First-principles data

Compound, Symmetry, Case, Method, Remark, Result
cubic MnMg6O8, "Fm-3m, no. 225", -, r²SCAN+U, -, net magnetic moment μ 0.0 μB per atom
monoclinic TiAs2O7, "C2, no. 5", -, HSE, -, calculated smallest direct gap 4.95 eV; calculated band gap with SOC 4.73 eV; density 4.05 g cm⁻³; E_hull (compound itself excluded from the hull) 18 meV per atom
Li3As4O12, P-1, -, r²SCAN, -, modulus of rigidity (G) 48 GPa; Young's modulus E 124 GPa
monoclinic Be2HfMg3B26, "C2, no. 5", -, r²SCAN+rVV10, -, volume per atom 8 Å³ per atom
orthorhombic Cd2PbO4 (010) surface, "Pbam, no. 55", -, r²SCAN, -, γ_surf 0.9 J m⁻²
monoclinic HfCuKSe3, "P21/m, no. 11", -, "the study of doping limits (r²SCAN, against HSE06's band edges)", -, n-type Fermi-level pinning position below the conduction band edge 0.48 eV; p-type doping limit above the VBM -0.54 eV
orthorhombic AlGaRu, "Fdd2, no. 43", -, "the study of doping limits (r²SCAN, against HSE06's band edges)", -, p-type doping limit above the VBM -1.07 eV; n-type Fermi-level pinning position below the conduction band edge -0.06 eV
rhombohedral CrRbO2, "R-3m, no. 166", -, r²SCAN, -, modulus of rigidity (G) 77 GPa; Young's modulus E 193 GPa
tetragonal Cu7Se4, "I41/amd, no. 141", -, r²SCAN, -, volume per atom 17 Å³ per atom
tetragonal SnF4, "I4/mmm, no. 139", -, r²SCAN+rVV10, -, self-trapped hole level depth 3.71 eV; self-trapping energy EST of a hole 1.52 eV
LiNi2O4, Fd-3m, -, r²SCAN, -, ΔEf -1.3 eV per atom
triclinic SnZn7CuGe7N15, "P1, no. 1", non-spin-polarized, r²SCAN, -, density 6.19 g cm⁻³; cohesive energy of the solid 3.97 eV per atom
CaNiSi, P213, "(210) surface, slab: large", r²SCAN, -, energy of hydrogen adsorption with the regularized-restored SCAN (r²SCAN) functional -0.77 eV; energy of nitrogen adsorption with the regularized-restored SCAN (r²SCAN) functional -1.31 eV; hydrogen adsorption energy minus nitrogen adsorption energy with the r2SCAN meta-GGA functional 0.54 eV
hexagonal ReZrSi, "P-62m, no. 189", -, r²SCAN, -, density 10.56 g cm⁻³; cohesive energy of the solid 6.80 eV per atom; electronic DOS g(EF) 0.24 per eV per atom
orthorhombic In2YSbO7, "Cmcm, no. 63", -, HSE, -, calculated band gap 3.3 eV
orthorhombic Sc7BaSb4S4, "Pmmm, no. 47", -, GGA-PBEsol, -, K0 78 GPa
monoclinic Al2HgMg2Se6, "C2, no. 5", -, r²SCAN, -, calculated band gap 2.0 eV
monoclinic PdCo16Sr7O32, "Pm, no. 6", -, r²SCAN+U, -, ΔEf -1.6 eV per atom
orthorhombic WTa (111) surface, "Cmmm, no. 65", -, r²SCAN, -, γ_surf 3.0 J m⁻²
hexagonal ZnTaTi2C2, "P63/mmc, no. 194", -, r²SCAN, -, K0 169 GPa
Ba2Ta5O9, P4/mmm, -, r²SCAN, -, volume per atom 13 Å³ per atom
MgGa2GeN4, P-42m, -, r²SCAN, -, volume per atom 12 Å³ per atom
tetragonal Ga3TlN4 (001) surface, "I-42m, no. 121", -, r²SCAN, may be polar, γ_surf 2.0 J m⁻²
triclinic W2ULi2O10, "P-1, no. 2", -, HSE, -, calculated band gap 4.6 eV
Sr3GeO, R-3, -, r²SCAN+rVV10, -, density 4.14 g cm⁻³; E_hull (compound itself excluded from the hull) 293 meV per atom; cohesive energy of the solid 3.89 eV per atom; electronic DOS g(EF) 0.61 per eV per atom
rhombohedral InSBr (0001) surface, "R3m, no. 160", -, r²SCAN+rVV10, -, γ_surf 0.1 J m⁻²
orthorhombic BeBa2Sb2, "Ibam, no. 72", -, r²SCAN+rVV10, -, ΔEf -1.0 eV per atom
Ba4Sb2O, Pcca, -, r²SCAN, -, ΔEf -1.7 eV per atom
monoclinic V4BaO10, "C2/m, no. 12", -, r²SCAN, -, volume per atom 13 Å³ per atom
tetragonal HgCs5Cl4, "P4/mmm, no. 123", -, r²SCAN+rVV10, -, volume per atom 36 Å³ per atom
cubic AlPt2Mg (331) surface, "Fm-3m, no. 225", -, r²SCAN, -, WF 4.3 eV
CdAl4P4Se, R3m, neutral Se vacancy, r²SCAN, -, vacancy-induced Δμ_tot 0.00 μ_B